Simulation summary

- TiMoCo6 [P-6m2]: SevenNet-l3i5 (machine-learned potential) Hill-averaged shear modulus GH 59.20 GPa, polycrystalline Young's modulus (Hill) 162.4 GPa, C11 289.2 GPa, C12 192.6 GPa, C13 148.2 GPa, C33 349.5 GPa
- Li2Si2O5 (lithium disilicate) [Ccc2, orthorhombic], (001) biaxial strain, ε = +1%: GLLB-SC (remark: doubtful) hole effective mass (harmonic mean over directions) 5.313 m_e
- Sn2GeSiO8 [Cmm2, orthorhombic], biaxially strained by +3% in the (010) plane, cell otherwise fixed: MACE-MPA-0 (machine-learned potential) lowest ω_opt(Γ) (< 0 if imaginary) 84.00 1/cm
- Ti2MoNbRu4 [Pmmm, orthorhombic]: PET-MAD-S 1.6 (machine-learned potential) lowest ω_opt(Γ) (< 0 if imaginary) -47.58 1/cm
- LaLuAl2O6 [Imm2, orthorhombic], (100) biaxial strain, ε = -1.5%: MACE-MPA-0 (machine-learned potential) volume 10.5 Å³ per atom
- WMoS4, sheet: GGA-PBEsol a 3.144 Å, b lattice parameter 5.445 Å, average nearest-neighbor distance 2.394 Å, thickness between the outermost atoms 3.127 Å, minimum distance from S to its nearest neighbors 2.392 Å, longest center-to-vertex distance in the S coordination polyhedron 2.399 Å
- L12 LuAl3 [Pm-3m], +1% biaxial strain in the (001) plane: GGA-PBE (remark: without LO-TO splitting) highest optical phonon frequency at Γ 270 1/cm
- MgLaYO4 [I4mm, tetragonal], pressure: 2 GPa: PET-MAD-S 1.6 (machine-learned potential) volume 12.5 Å³ per atom
- ordered Cd0.5Zn0.5Se [P-4m2, tetragonal]: GGA-PBEsol a 4.119 Å, unit-cell parameter c 5.905 Å, D_calc 5.565 g/cm^3, average nearest-neighbor distance 2.497 Å
- SnSi6C7 [R3m, rhombohedral], (0001) biaxial strain, ε = +2%: r²SCAN hole effective mass (harmonic mean over directions) 0.619 m_e, total energy per atom referenced to zero strain 14.36 meV atom⁻¹, half-trace of the in-plane stress tensor (compression negative) 10.07 GPa
- Sn2SiGe3 [P3m1, trigonal]: GGA-PBEsol volume 26.0 Å³ per atom
- H2FeO2 [P-3m1]: rev-vdW-DF2 D_calc 3.720 g/cm^3, average nearest-neighbor distance 1.209 Å, a 3.167 Å, unit-cell parameter c 4.619 Å, average distance from the Fe site to its 6 nearest neighbors 2.130 Å [expt.: density 3.4 g/cm³ (hexagonal, 298 K), a = 3.25 Å (CdI2 type (C6))]